{"compound": "gaseous BH3(NCMe)", "system": "name: (acetonitrile)trihydridoboron", "method": "ωB97M-V//ωB97X-D3(BJ)", "proportion of N 2p character in the extra electron's orbital in the optimised anion structure [%]": 34, "proportion of C 2p character in the extra electron's orbital in the optimised anion structure [%]": 33, "proportion of C 2s character in the extra electron's orbital in the optimised anion structure [%]": 11, "proportion of H 1s character in the extra electron's orbital in the optimised anion structure [%]": 10, "contribution from outside the free atoms' occupied shells to the extra electron's orbital in the optimised anion [%]": 12, "RMS radius of the excess-electron orbital in the relaxed anion [angstrom]": 1.9}
{"compound": "gaseous SnMe(NMe2)2", "system": "name: bis(dimethylamido)(methyl)tin", "method": "ωB97M-V//ωB97X-D3(BJ)", "proportion of N 2p character in the extra electron's orbital in the optimised anion structure [%]": 35, "proportion of Sn 5p character in the extra electron's orbital in the optimised anion structure [%]": 29, "proportion of Sn 5s character in the extra electron's orbital in the optimised anion structure [%]": 15, "proportion of H 1s character in the extra electron's orbital in the optimised anion structure [%]": 9, "proportion of C 2p character in the extra electron's orbital in the optimised anion structure [%]": 8, "RMS radius of the excess-electron orbital in the relaxed anion [angstrom]": 2.3}
{"compound": "gaseous SnCl2(NMe2)", "system": "name: dichloro(dimethylamido)tin", "method": "ωB97M-V//ωB97X-D3(BJ)", "proportion of N 2p character in the extra electron's orbital in the optimised anion structure [%]": 69, "proportion of H 1s character in the extra electron's orbital in the optimised anion structure [%]": 17, "proportion of Sn 5p character in the extra electron's orbital in the optimised anion structure [%]": 5, "RMS radius of the excess-electron orbital in the relaxed anion [angstrom]": 1.7}
{"compound": "gaseous Ru(CO)3(tBu-dad)", "system": "name: tricarbonyl(1,4-di-tert-butyl-1,4-diazabutadiene)ruthenium", "method": "ωB97M-V//ωB97X-D3(BJ)", "proportion of N 2p character in the extra electron's orbital in the optimised anion structure [%]": 46, "proportion of C 2p character in the extra electron's orbital in the optimised anion structure [%]": 35, "proportion of Ru 4d character in the extra electron's orbital in the optimised anion structure [%]": 9, "RMS radius of the excess-electron orbital in the relaxed anion [angstrom]": 2.1}